DFT results

orthorhombic Ca2Mn2O5 (Pbam)
functional: r²SCAN+U
G: 73 GPa
tensile modulus: 182 GPa

Ga13As5O32 (P-1)
functional: r²SCAN+rVV10
G: 94 GPa
tensile modulus: 242 GPa

triclinic Ca2GaSb(BO3)4 (P-1)
functional: r2SCAN
G: 62 GPa
tensile modulus: 160 GPa

MgCoCrO4 (P4122)
functional: r2SCAN
G: 77 GPa
tensile modulus: 205 GPa

hexagonal Zr2GaAl3 (P63/mmc)
functional: r2SCAN
G: 97 GPa
tensile modulus: 229 GPa

trigonal Rb2Sc6Se6S3 (P-31m)
functional: r2SCAN
G: 21 GPa
tensile modulus: 53 GPa

rhombohedral CaLaGaGeTe2 (R-3m)
functional: r2SCAN
G: 12 GPa
tensile modulus: 30 GPa

tetragonal HfTa2Ge (P42/n)
functional: r²SCAN+rVV10
G: 85 GPa
tensile modulus: 221 GPa